With LDA, we obtain for antipolar orthorhombic (Pbca) HfO2 with N on 3.12% of the anion sites and compensating vacancies on 1.56% of the O sites (clamped to the polar phase's (001) plane at 0% biaxial strain, in its own lowest orientation, Hf32O61N2 cell) (remark: not checked against measurements) an energy relative to the polar Pca21 film of -13.9 meV per formula unit.
With r2SCAN, we obtain for polar orthorhombic (Pca21) Hf0.5Zr0.5O2 with Sr on 3.12% of the cation sites and compensating vacancies on 1.56% of the O sites (coherent with the (111) plane of the polar phase at -1% biaxial strain, in its own most stable orientation, one SQS supercell (Zr16Hf15SrO63)) (remark: not checked against measurements) an energy relative to the polar Pca21 film of 0.0 meV per formula unit.
With LDA, we obtain for t-phase Hf0.5Zr0.5O2 (P42/nmc) with 6.25% Mg (cation-site basis) and 3.12% compensating O vacancies (O-site basis) (coherent with the (111) plane of the polar phase at +2% biaxial strain, in its own most stable orientation, one SQS supercell (Hf15Zr15Mg2O62)) (remark: the same calculation in r2SCAN+rVV10 missed its lab check; the tetragonal cell is distorted, and is tetragonal only on average) an energy relative to the polar Pca21 film of -21.0 meV per formula unit.
Calculations on antipolar orthorhombic (Pbca) HfO2 with Y on 6.25% of the cation sites and compensating vacancies on 1.56% of the O sites (clamped to the polar phase's (001) plane at -3% biaxial strain, in its own lowest orientation, one quasi-random Hf30Y2O63 cell) with r2SCAN (remark: not checked against measurements) yield an energy relative to the polar Pca21 film of -79.9 meV per formula unit.